DFT results

compound, system, functional, remark, energy of mixing from CrSiTe3 and CrSiS3 as such sheets [meV/atom]
CrSiTeS2, two-dimensional crystal, DFT (PBE), not the ground state; doubtful: the cell and its end members may not have kept one structure, 21.76
Cr2Si2Te5S, two-dimensional crystal, DFT (LDA), doubtful: it includes the strain energy of another functional's geometry, 16.27